Calculations on orthorhombic B2IrV2 (space group Pnnm, #58) with DFT (PBE) yield a heat of formation of -0.70 eV/atom.
With PET-MAD-S 1.6 (machine-learned potential), we obtain for trigonal AsIn3PSb (space group P3m1, #156) a heat of formation of -0.29 eV/atom.